DFT results

Formula & Symmetry & Method & Average longitudinal optical (LO) phonon energy [meV] \\
\hline
rhombohedral GaCdSbS & R3m, No. 160 & r2SCAN+rVV10 and r2SCAN & 32 \\
trigonal Mg$_2$CaP$_2$ & P-3m1, No. 164 & r²SCAN & 43 \\
orthorhombic ZnSr$_2$AsP & Cmc2$_1$, No. 36 & r2SCAN+rVV10 and r2SCAN & 26 \\